Simulation summary

DFT (r2SCAN) predicts that ZrAlC (P4/nmm) has a density of 5.093 g/cm3, a nearest-neighbor distance averaged over all atoms of 2.059 Å, a lattice parameter along the a axis of 3.386 Å, a cell parameter along the c axis of 7.404 Å and an average of the 5 shortest interatomic distances from the Zr site of 2.362 Å.

DFT (r2SCAN) predicts that AuNi4Zr (F-43m, cubic) has a density of 11.17 g/cm3, a nearest-neighbor distance averaged over all atoms of 2.527 Å, a lattice parameter along the a axis of 6.775 Å and an average of the 16 shortest interatomic distances from the Zr site of 2.841 Å.

DFT (PBEsol) gives Cu2BaO3 (Cmmm, orthorhombic) an average volume per atom of 14.6 A^3/atom.

hybrid DFT (HSE06) predicts that ordered Ga0.5Al1.5NP (P3m1, trigonal) (+3% biaxial strain parallel to (0001)) has an average volume per atom of 15.9 A^3/atom.